With SevenNet-0 (machine-learned potential), we obtain for Hf substituting for In in rock-salt InAs (space group Fm-3m) (1 in 16) a substitution energy of -2.0 eV.